## monoclinic ZrTi3Si3Ge (space group Pm)
MACE-MPA-0 (machine-learned potential) results
lowest zone-centre optic mode frequency (negative when imaginary): 122.1 1/cm

## tetragonal Cs2PdI6 (space group I4/mmm), +1% biaxial strain in the (001) plane, other dimensions held
PBEsol results
lowest zone-centre optic mode frequency (negative when imaginary): 13.55 1/cm

## AuCu3-type ScGa3
PBEsol results
lowest zone-centre optic mode frequency (negative when imaginary): 133.1 1/cm

## GaAlS3 (space group Imma)
PET-OMat-S (machine-learned potential) results
lowest zone-centre optic mode frequency (negative when imaginary): -128.7 1/cm

## BiTeBr (space group Pnma)
rVV10 results
lowest zone-centre optic mode frequency (negative when imaginary): 19.03 1/cm

## orthorhombic MgW (space group Cmmm), -1.5% biaxial strain in the (001) plane
PBEsol results
lowest zone-centre optic mode frequency (negative when imaginary): 112.0 1/cm

## tetragonal IrCo2Ag (space group P4/mmm)
PBE results
lowest zone-centre optic mode frequency (negative when imaginary): 95.07 1/cm

## orthorhombic CaSrHf2O6 (space group Amm2)
PBEsol results
lowest zone-centre optic mode frequency (negative when imaginary): -86.75 1/cm

## MgSnSi2O7 (space group C2)
PBE results
lowest zone-centre optic mode frequency (negative when imaginary): 98.85 1/cm

## cubic CoRh2 (space group Fm-3m)
SevenNet-0 (machine-learned potential) results
lowest zone-centre optic mode frequency (negative when imaginary): 151.3 1/cm

## cubic SrH2 (strontium dihydride) (space group Fm-3m)
PBE results
lowest zone-centre optic mode frequency (negative when imaginary): 593.2 1/cm
ε∞ (isotropic average): 3.594
long-wavelength index of refraction (isotropic average): 1.896
ne − no: 0.000

## hexagonal HfN (hafnium(III) nitride) (space group P63/mmc), +2.4% uniaxial strain along [0001]
MACE-MPA-0 (machine-learned potential) results
lowest zone-centre optic mode frequency (negative when imaginary): 110.2 1/cm